Compound & Symmetry & Case & experimental value & Method & Remark & Surface energy [J/m²] \\
\hline
SeZn & Pmmn & (010) slab, 18.4 Å film & SeZn (F-43m): surface energy 0.6 J/m² ((110) face, fracture energy, fracture experiments) & PBEsol & - & 0.22 \\
PtSn$_{6}$Sr$_{2}$ & P-3m1 & (0001) slab, 12.0 Å film & - & r2SCAN+SOC & - & 0.67 \\
tetragonal Heusler FeRh$_{2}$Sn & - & (100) slab, 6.1 Å film & - & PBEsol & - & 1.95 \\
Al$_{2}$As$_{2}$GaP & Immm & (001) slab, 11.3 Å film & - & PBEsol & - & 0.78 \\
Se$_{4}$SnTa$_{2}$ & Imm2 & (100) slab, 6.8 Å film & - & r2SCAN & - & 0.87 \\
Hg$_{3}$MgTe$_{4}$ & R3m & (11-20) slab, 4.6 Å film & - & PBEsol+D3(BJ) & doubtful: it includes the strain energy of another functional's geometry & 0.47 \\
Al$_{3}$MoTi$_{2}$ & Cmmm & (100) slab, 6.1 Å film & - & r2SCAN+SOC & doubtful: it includes the strain energy of another functional's geometry & 1.84 \\
SbSc$_{2}$Te & P6$_{3}$/mmc & (11-20) slab, 4.1 Å film & - & HSE12s & doubtful: it includes the strain energy of another functional's geometry & 0.62 \\
AlCoTa$_{4}$ & P4/mcc & (110) slab, 8.8 Å film & - & PBEsol & - & 2.97 \\
ε-NTa & P-62m & (10-10) slab, 7.5 Å film & - & PBEsol & - & 2.97 \\
As$_{2}$MoSc$_{6}$ & P-62m & (10-10) slab, 12.6 Å film & - & PBEsol & - & 1.13 \\
La$_{6}$P$_{5}$S & C2/m & (010) slab, 12.6 Å film & - & r2SCAN+D4 & - & 1.51 \\